{"compound": "cesium bromodiiodide (CsI2Br)", "space_group": "Pnma", "system": "(001) surface, t_film = 14.5 Å", "method": "HSE06", "theoretical smallest direct gap [eV]": 3.101}
{"compound": "C2GeSi (100) surface", "space_group": "Ama2", "system": "t_film = 7.9 Å", "method": "HSE06", "theoretical smallest direct gap [eV]": 0.401}
{"compound": "BaBiHMg (100) surface", "space_group": "P4/nmm", "system": "t_film = 4.7 Å", "method": "EV93", "theoretical smallest direct gap [eV]": 0.936}
{"compound": "Ba2I2MgS2", "space_group": "I4/mmm", "method": "HISS", "theoretical smallest direct gap [eV]": 4.083}
{"compound": "Au2PRbSe4 (010) surface", "space_group": "I222", "system": "t_film = 8.0 Å", "method": "HSE06", "theoretical smallest direct gap [eV]": 2.949}
{"compound": "CaCuTe3Y (010) surface", "space_group": "P2_1/m", "system": "t_film = 4.2 Å", "method": "HSE06", "theoretical smallest direct gap [eV]": 2.325}
{"compound": "BiCsF6Hg", "space_group": "P312", "method": "LDA", "theoretical smallest direct gap [eV]": 3.698}
{"compound": "HgTe2Zn (100) surface", "space_group": "Pmn2_1", "system": "t_film = 8.9 Å", "method": "mBEEF", "theoretical smallest direct gap [eV]": 1.272}
{"compound": "FeSSe (001) surface", "space_group": "P2_13", "system": "t_film = 5.5 Å", "method": "LDA", "remark": "doubtful: the result may owe much to the strain of another method's geometry", "theoretical smallest direct gap [eV]": 0.387}
{"compound": "Sn2SrTe3 (010) surface", "space_group": "C2/m", "system": "t_film = 13.7 Å", "method": "HSE06", "theoretical smallest direct gap [eV]": 0.485}
{"compound": "Ga3InSe2Te2", "space_group": "Cm", "method": "r2SCAN", "theoretical smallest direct gap [eV]": 0.662}
{"compound": "ClIPb (100) surface", "space_group": "P4/nmm", "system": "t_film = 14.2 Å", "method": "PBEsol", "theoretical smallest direct gap [eV]": 2.694}
{"compound": "CdHg2S4Zn (11-20) surface", "space_group": "P3m1", "system": "t_film = 8.1 Å", "method": "HSE06", "theoretical smallest direct gap [eV]": 2.224}
{"compound": "O3SZn4 (100) surface", "space_group": "I-42m", "system": "t_film = 9.6 Å", "method": "r2SCAN", "theoretical smallest direct gap [eV]": 0.595}
{"compound": "N2OZr2 (101) surface", "space_group": "I4/mmm", "system": "t_film = 11.3 Å", "method": "HISS", "theoretical smallest direct gap [eV]": 4.114}
{"compound": "GaN2Sc", "space_group": "Cm", "method": "HSE06", "theoretical smallest direct gap [eV]": 3.007}
{"compound": "H6IrNaPb (110) surface", "space_group": "F-43m", "system": "t_film = 5.2 Å", "method": "HSE06", "theoretical smallest direct gap [eV]": 2.950}
{"compound": "barite-type potassium tetrafluoroborate", "method": "rev-vdW-DF2", "theoretical smallest direct gap [eV]": 7.916}
{"compound": "BaPZn (110) surface", "space_group": "C2/m", "system": "t_film = 11.7 Å", "method": "PBEsol+D3", "theoretical smallest direct gap [eV]": 0.469}
{"compound": "BeZn3Se4", "space_group": "I-42m", "system": "(100) surface, 11.0 Å film", "method": "HSEsol", "theoretical smallest direct gap [eV]": 1.909}
{"compound": "anatase hafnium oxide", "space_group": "I4_1/amd", "method": "r2SCAN", "theoretical smallest direct gap [eV]": 5.306, "experiment": "HfO2 (phase not stated): smallest direct gap 5.9 eV"}
{"compound": "MgO4Sn3", "space_group": "C2/m", "system": "2D sheet, 2 monolayers", "method": "HSE06+D3", "theoretical smallest direct gap [eV]": 2.307}
{"compound": "stannite Cu2HgSiTe4 (100) surface", "system": "t_film = 15.2 Å", "method": "HSE06", "theoretical smallest direct gap [eV]": 0.606}
{"compound": "GaAlBi2", "space_group": "R3m", "system": "(11-20) surface, 9.0 Å film", "method": "LDA", "theoretical smallest direct gap [eV]": 0.448}